amorphous 93.6SiO$_{2}$·6.4P$_{2}$O$_{5}$
functional: r²SCAN+rVV10
remark: a learned potential made the glass; this method failed its lab check; its conductivities tend to be low
k$_{AF}$ (T = 600 K): 1.14 W m⁻¹ K⁻¹

amorphous 70SiO$_{2}$·30CaO
functional: r²SCAN+rVV10
remark: a learned potential made the glass; this method failed its lab check; its conductivities tend to be low
k$_{AF}$ (T = 100 K): 0.427 W m⁻¹ K⁻¹
k$_{AF}$ (T = 150 K): 0.577 W m⁻¹ K⁻¹
k$_{AF}$ (T = 200 K): 0.677 W m⁻¹ K⁻¹
k$_{AF}$ (T = 250 K): 0.748 W m⁻¹ K⁻¹
k$_{AF}$ (T = 400 K): 0.871 W m⁻¹ K⁻¹
k$_{AF}$ (T = 500 K): 0.915 W m⁻¹ K⁻¹

a-Ge$_{22}$Te$_{5}$Se$_{66}$S$_{7}$
functional: r²SCAN+rVV10
remark: a learned potential made the glass; this method failed its lab check; its conductivities tend to be low
k$_{AF}$ (T = 100 K): 0.120 W m⁻¹ K⁻¹
k$_{AF}$ (T = 150 K): 0.127 W m⁻¹ K⁻¹
k$_{AF}$ (T = 200 K): 0.130 W m⁻¹ K⁻¹
k$_{AF}$ (T = 250 K): 0.131 W m⁻¹ K⁻¹
k$_{AF}$ (T = 400 K): 0.133 W m⁻¹ K⁻¹
k$_{AF}$ (T = 500 K): 0.134 W m⁻¹ K⁻¹

a-As$_{24}$Te$_{76}$
functional: r²SCAN+rVV10
remark: a learned potential made the glass; this method failed its lab check; its conductivities tend to be low
k$_{AF}$ (T = 100 K): 0.125 W m⁻¹ K⁻¹
k$_{AF}$ (T = 150 K): 0.129 W m⁻¹ K⁻¹
k$_{AF}$ (T = 200 K): 0.131 W m⁻¹ K⁻¹
k$_{AF}$ (T = 250 K): 0.132 W m⁻¹ K⁻¹
k$_{AF}$ (T = 400 K): 0.132 W m⁻¹ K⁻¹
k$_{AF}$ (T = 500 K): 0.133 W m⁻¹ K⁻¹

amorphous 72.4Ta$_{2}$O$_{5}$·27.6WO$_{3}$
functional: r²SCAN+rVV10
remark: a learned potential made the glass; this method failed its lab check; its conductivities tend to be low
k$_{AF}$ (T = 600 K): 0.705 W m⁻¹ K⁻¹

a-Si$_{50}$C$_{36}$N$_{14}$ (density 2.302 g/cm³)
functional: r²SCAN+rVV10
remark: a learned potential made the glass; this method failed its lab check; its conductivities tend to be low
k$_{AF}$ (T = 100 K): 0.407 W m⁻¹ K⁻¹
k$_{AF}$ (T = 150 K): 0.626 W m⁻¹ K⁻¹
k$_{AF}$ (T = 200 K): 0.780 W m⁻¹ K⁻¹
k$_{AF}$ (T = 250 K): 0.886 W m⁻¹ K⁻¹
k$_{AF}$ (T = 400 K): 1.05 W m⁻¹ K⁻¹
k$_{AF}$ (T = 500 K): 1.10 W m⁻¹ K⁻¹

a-Ga$_{12}$Ge$_{26}$As$_{31}$Se$_{31}$
functional: r²SCAN+rVV10
remark: a learned potential made the glass; this method failed its lab check; its conductivities tend to be low
k$_{AF}$ (T = 100 K): 0.181 W m⁻¹ K⁻¹
k$_{AF}$ (T = 150 K): 0.196 W m⁻¹ K⁻¹
k$_{AF}$ (T = 200 K): 0.202 W m⁻¹ K⁻¹
k$_{AF}$ (T = 250 K): 0.205 W m⁻¹ K⁻¹
k$_{AF}$ (T = 400 K): 0.209 W m⁻¹ K⁻¹
k$_{AF}$ (T = 500 K): 0.210 W m⁻¹ K⁻¹

a-Ge$_{48}$Sb$_{14}$Te$_{38}$
functional: r²SCAN+rVV10
remark: a learned potential made the glass; this method failed its lab check; its conductivities tend to be low
k$_{AF}$ (T = 100 K): 0.156 W m⁻¹ K⁻¹
k$_{AF}$ (T = 150 K): 0.164 W m⁻¹ K⁻¹
k$_{AF}$ (T = 200 K): 0.167 W m⁻¹ K⁻¹
k$_{AF}$ (T = 250 K): 0.168 W m⁻¹ K⁻¹
k$_{AF}$ (T = 400 K): 0.170 W m⁻¹ K⁻¹
k$_{AF}$ (T = 500 K): 0.170 W m⁻¹ K⁻¹

amorphous 83TiO$_{2}$·17PbO
functional: r²SCAN+rVV10
remark: a learned potential made the glass; this method failed its lab check; its conductivities tend to be low
k$_{AF}$ (T = 600 K): 1.14 W m⁻¹ K⁻¹

amorphous Ta38Al31Hf31 oxide
functional: r²SCAN+rVV10
remark: a learned potential made the glass; this method failed its lab check; its conductivities tend to be low
k$_{AF}$ (T = 100 K): 0.351 W m⁻¹ K⁻¹
k$_{AF}$ (T = 150 K): 0.491 W m⁻¹ K⁻¹
k$_{AF}$ (T = 200 K): 0.598 W m⁻¹ K⁻¹
k$_{AF}$ (T = 250 K): 0.680 W m⁻¹ K⁻¹
k$_{AF}$ (T = 400 K): 0.821 W m⁻¹ K⁻¹
k$_{AF}$ (T = 500 K): 0.868 W m⁻¹ K⁻¹

amorphous 63SiO$_{2}$·37ZnO
functional: r²SCAN+rVV10
remark: a learned potential made the glass; this method failed its lab check; its conductivities tend to be low
k$_{AF}$ (T = 100 K): 0.410 W m⁻¹ K⁻¹
k$_{AF}$ (T = 150 K): 0.540 W m⁻¹ K⁻¹
k$_{AF}$ (T = 200 K): 0.628 W m⁻¹ K⁻¹
k$_{AF}$ (T = 250 K): 0.691 W m⁻¹ K⁻¹
k$_{AF}$ (T = 400 K): 0.802 W m⁻¹ K⁻¹
k$_{AF}$ (T = 500 K): 0.843 W m⁻¹ K⁻¹

a-Ge$_{33}$As$_{17}$Te$_{50}$
functional: r²SCAN+rVV10
remark: a learned potential made the glass; this method failed its lab check; its conductivities tend to be low
k$_{AF}$ (T = 100 K): 0.134 W m⁻¹ K⁻¹
k$_{AF}$ (T = 150 K): 0.140 W m⁻¹ K⁻¹
k$_{AF}$ (T = 200 K): 0.143 W m⁻¹ K⁻¹
k$_{AF}$ (T = 250 K): 0.144 W m⁻¹ K⁻¹
k$_{AF}$ (T = 400 K): 0.145 W m⁻¹ K⁻¹
k$_{AF}$ (T = 500 K): 0.145 W m⁻¹ K⁻¹

a-Sb$_{53}$Te$_{28}$S$_{19}$
functional: r²SCAN+rVV10
remark: a learned potential made the glass; this method failed its lab check; its conductivities tend to be low
k$_{AF}$ (T = 100 K): 0.146 W m⁻¹ K⁻¹
k$_{AF}$ (T = 150 K): 0.153 W m⁻¹ K⁻¹
k$_{AF}$ (T = 200 K): 0.156 W m⁻¹ K⁻¹
k$_{AF}$ (T = 250 K): 0.157 W m⁻¹ K⁻¹
k$_{AF}$ (T = 400 K): 0.159 W m⁻¹ K⁻¹
k$_{AF}$ (T = 500 K): 0.159 W m⁻¹ K⁻¹

amorphous 38.9In$_{2}$O$_{3}$·33.3MgO·27.8SiO$_{2}$
functional: r²SCAN+rVV10
remark: a learned potential made the glass; this method failed its lab check; its conductivities tend to be low
k$_{AF}$ (T = 600 K): 0.841 W m⁻¹ K⁻¹

a-Ga$_{6}$Ge$_{37}$Te$_{57}$
functional: r²SCAN+rVV10
remark: a learned potential made the glass; this method failed its lab check; its conductivities tend to be low
k$_{AF}$ (T = 600 K): 0.161 W m⁻¹ K⁻¹

amorphous 65.3In$_{2}$O$_{3}$·18.2ZnO·16.5ZrO$_{2}$
functional: r²SCAN+rVV10
remark: a learned potential made the glass; this method failed its lab check; its conductivities tend to be low
k$_{AF}$ (T = 100 K): 0.455 W m⁻¹ K⁻¹
k$_{AF}$ (T = 150 K): 0.601 W m⁻¹ K⁻¹
k$_{AF}$ (T = 200 K): 0.702 W m⁻¹ K⁻¹
k$_{AF}$ (T = 250 K): 0.771 W m⁻¹ K⁻¹
k$_{AF}$ (T = 400 K): 0.874 W m⁻¹ K⁻¹
k$_{AF}$ (T = 500 K): 0.904 W m⁻¹ K⁻¹

a-Zr$_{0.57}$Mg$_{0.29}$La$_{0.14}$O$_{0.656}$N$_{0.656}$
functional: r²SCAN+rVV10
remark: a learned potential made the glass; this method failed its lab check; its conductivities tend to be low
k$_{AF}$ (T = 100 K): 0.445 W m⁻¹ K⁻¹
k$_{AF}$ (T = 150 K): 0.625 W m⁻¹ K⁻¹
k$_{AF}$ (T = 200 K): 0.752 W m⁻¹ K⁻¹
k$_{AF}$ (T = 250 K): 0.839 W m⁻¹ K⁻¹
k$_{AF}$ (T = 400 K): 0.973 W m⁻¹ K⁻¹
k$_{AF}$ (T = 500 K): 1.01 W m⁻¹ K⁻¹

amorphous 48.5HfO$_{2}$·21.2Ta$_{2}$O$_{5}$·30.3BaO
functional: r²SCAN+rVV10
remark: a learned potential made the glass; this method failed its lab check; its conductivities tend to be low
k$_{AF}$ (T = 600 K): 0.681 W m⁻¹ K⁻¹

amorphous 70HfO$_{2}$·30ZnO
functional: r²SCAN+rVV10
remark: a learned potential made the glass; this method failed its lab check; its conductivities tend to be low
k$_{AF}$ (T = 600 K): 0.978 W m⁻¹ K⁻¹

amorphous 80.8SnO$_{2}$·15.5ZnO·3.6Ga$_{2}$O$_{3}$
functional: r²SCAN+rVV10
remark: a learned potential made the glass; this method failed its lab check; its conductivities tend to be low
k$_{AF}$ (T = 600 K): 0.913 W m⁻¹ K⁻¹

a-Ge$_{20}$Se$_{80}$
functional: r²SCAN+rVV10
remark: a learned potential made the glass; this method failed its lab check; its conductivities tend to be low
k$_{AF}$ (T = 100 K): 0.119 W m⁻¹ K⁻¹
k$_{AF}$ (T = 150 K): 0.126 W m⁻¹ K⁻¹
k$_{AF}$ (T = 200 K): 0.129 W m⁻¹ K⁻¹
k$_{AF}$ (T = 250 K): 0.131 W m⁻¹ K⁻¹
k$_{AF}$ (T = 400 K): 0.133 W m⁻¹ K⁻¹
k$_{AF}$ (T = 500 K): 0.134 W m⁻¹ K⁻¹

a-Ge$_{50}$Te$_{12}$Se$_{38}$
functional: r²SCAN+rVV10
remark: a learned potential made the glass; this method failed its lab check; its conductivities tend to be low
k$_{AF}$ (T = 100 K): 0.177 W m⁻¹ K⁻¹
k$_{AF}$ (T = 150 K): 0.189 W m⁻¹ K⁻¹
k$_{AF}$ (T = 200 K): 0.194 W m⁻¹ K⁻¹
k$_{AF}$ (T = 250 K): 0.196 W m⁻¹ K⁻¹
k$_{AF}$ (T = 400 K): 0.199 W m⁻¹ K⁻¹
k$_{AF}$ (T = 500 K): 0.200 W m⁻¹ K⁻¹

amorphous Si64Ge36 oxide
functional: r²SCAN+rVV10
remark: a learned potential made the glass; this method failed its lab check; its conductivities tend to be low
k$_{AF}$ (T = 600 K): 0.853 W m⁻¹ K⁻¹

a-Ge$_{26}$As$_{17}$Sb$_{13}$Se$_{44}$
functional: r²SCAN+rVV10
remark: a learned potential made the glass; this method failed its lab check; its conductivities tend to be low
k$_{AF}$ (T = 600 K): 0.165 W m⁻¹ K⁻¹

a-Ge$_{37}$As$_{30}$S$_{33}$
functional: r²SCAN+rVV10
remark: a learned potential made the glass; this method failed its lab check; its conductivities tend to be low
k$_{AF}$ (T = 100 K): 0.195 W m⁻¹ K⁻¹
k$_{AF}$ (T = 150 K): 0.214 W m⁻¹ K⁻¹
k$_{AF}$ (T = 200 K): 0.223 W m⁻¹ K⁻¹
k$_{AF}$ (T = 250 K): 0.227 W m⁻¹ K⁻¹
k$_{AF}$ (T = 400 K): 0.233 W m⁻¹ K⁻¹
k$_{AF}$ (T = 500 K): 0.234 W m⁻¹ K⁻¹

amorphous 62.3TiO$_{2}$·28.4HfO$_{2}$·9.3Ta$_{2}$O$_{5}$
functional: r²SCAN+rVV10
remark: a learned potential made the glass; this method failed its lab check; its conductivities tend to be low
k$_{AF}$ (T = 100 K): 0.405 W m⁻¹ K⁻¹
k$_{AF}$ (T = 150 K): 0.592 W m⁻¹ K⁻¹
k$_{AF}$ (T = 200 K): 0.735 W m⁻¹ K⁻¹
k$_{AF}$ (T = 250 K): 0.841 W m⁻¹ K⁻¹
k$_{AF}$ (T = 400 K): 1.02 W m⁻¹ K⁻¹
k$_{AF}$ (T = 500 K): 1.08 W m⁻¹ K⁻¹

a-(In$_{2}$O$_{3}$)$_{0.333}$(SnO$_{2}$)$_{0.667}$
functional: r²SCAN+rVV10
remark: a learned potential made the glass; this method failed its lab check; its conductivities tend to be low
k$_{AF}$ (T = 100 K): 0.439 W m⁻¹ K⁻¹
k$_{AF}$ (T = 150 K): 0.582 W m⁻¹ K⁻¹
k$_{AF}$ (T = 200 K): 0.682 W m⁻¹ K⁻¹
k$_{AF}$ (T = 250 K): 0.751 W m⁻¹ K⁻¹
k$_{AF}$ (T = 400 K): 0.859 W m⁻¹ K⁻¹
k$_{AF}$ (T = 500 K): 0.891 W m⁻¹ K⁻¹

a-B$_{37}$C$_{27}$N$_{31}$H$_{5}$ (at.%, density 2.925 g/cm³)
functional: r²SCAN+rVV10
remark: a learned potential made the glass; the glass is under strong stress; this method failed its lab check; its conductivities tend to be low
k$_{AF}$ (T = 100 K): 0.473 W m⁻¹ K⁻¹
k$_{AF}$ (T = 150 K): 0.887 W m⁻¹ K⁻¹
k$_{AF}$ (T = 200 K): 1.30 W m⁻¹ K⁻¹
k$_{AF}$ (T = 250 K): 1.67 W m⁻¹ K⁻¹
k$_{AF}$ (T = 400 K): 2.45 W m⁻¹ K⁻¹
k$_{AF}$ (T = 500 K): 2.75 W m⁻¹ K⁻¹

a-Si$_{0.67}$Al$_{0.33}$O$_{0.976}$N$_{0.573}$
functional: r²SCAN+rVV10
remark: a learned potential made the glass; this method failed its lab check; its conductivities tend to be low
k$_{AF}$ (T = 600 K): 1.50 W m⁻¹ K⁻¹

a-Si$_{11}$C$_{56}$O$_{5}$H$_{28}$ (density 1.690 g/cm³)
functional: r²SCAN+rVV10
remark: a learned potential made the glass; this method failed its lab check; its conductivities tend to be low
k$_{AF}$ (T = 600 K): 0.785 W m⁻¹ K⁻¹

amorphous Hf53Zr47 oxynitride with 13% N
functional: r²SCAN+rVV10
remark: a learned potential made the glass; this method failed its lab check; its conductivities tend to be low
k$_{AF}$ (T = 100 K): 0.432 W m⁻¹ K⁻¹
k$_{AF}$ (T = 150 K): 0.608 W m⁻¹ K⁻¹
k$_{AF}$ (T = 200 K): 0.739 W m⁻¹ K⁻¹
k$_{AF}$ (T = 250 K): 0.833 W m⁻¹ K⁻¹
k$_{AF}$ (T = 400 K): 0.983 W m⁻¹ K⁻¹
k$_{AF}$ (T = 500 K): 1.03 W m⁻¹ K⁻¹

amorphous 37Al$_{2}$O$_{3}$·63TiO$_{2}$
functional: r²SCAN+rVV10
remark: a learned potential made the glass; this method failed its lab check; its conductivities tend to be low
k$_{AF}$ (T = 600 K): 1.63 W m⁻¹ K⁻¹